First-principles data

Ba1 Mg2 O12 S3(11$\bar{2}$6) (#167) by r2SCAN -> surface energy 0.59 J/m2
RhGe (Pnma) by r2SCAN -> density 9.66 g/cm³, energy above competing phases -59 meV/atom, cohesive energy 5.21 eV/atom, states at Fermi level 0.47 per eV per atom; vs observed: density 9.7 g/cm³ (orthorhombic)
NaAgSc2O4 (P63/mmc) by r2SCAN -> theoretical least direct gap 3.58 eV
doped AlGaAs$_2$ layer (d = 1 µm, N = 1·10¹⁵ cm⁻³) by band-to-band tunnelling in the simulated diode, from HSE06-matched PBE bands (remark: an upper limit) -> log10 of the tunnelling current at breakdown -20 A/cm²
α-TiAu by r²SCAN+rVV10 -> formation energy -0.47 eV/atom
F7 Sc1 Zr1 (#102) by PBEsol -> net magnetic moment 0.00 μB/atom
Ga2 Li1 Ni1(111) (#225), no spin by r²SCAN+rVV10 -> surface energy 1.18 J/m2
Pt/Ru(0001) surface strained by −2% at 285 °C by RPBE harmonic vibrations -> M-CO stretch of atop CO 448 cm⁻¹
La1 Ru2 Si2(001) (#139) by PBE -> surface energy 1.27 J/m2
B2 AuCd(221) by r2SCAN -> surface energy 0.80 J/m2
B2 La1(11$\bar{2}$1) (#191), another cut by PBE -> surface energy 1.00 J/m2
B1 scandium monoselenide by r²SCAN+rVV10 -> formation energy -1.83 eV/atom
Na3BiS4 (P-421c) by r²SCAN+rVV10 -> theoretical band gap 1.06 eV
TaC/10 ML AlN/GaN under −2% strain with In in channel plane 2 by PBE (remark: planes in order from the GaN) -> sheet density 16.6 10¹²/cm², mean barrier height 2.11 eV, least buckling of a nitride plane 0.61 Å, depth of the electron gas 3.81 Å, subband splitting 0.997 eV
Li2 O6 Sn1 Te1 (#5) by the learned potential PET-MAD, at its own relaxed structure and not DFT's -> volume, as a learned potential alone relaxes it 11.66 Å³ per atom, formation energy, as a learned potential alone relaxes it -1.712 eV per atom, energy above rivals, as a learned potential alone relaxes it 16 meV per atom
MgPt8Ag (C2/m) by PBE -> theoretical band gap 0.00 eV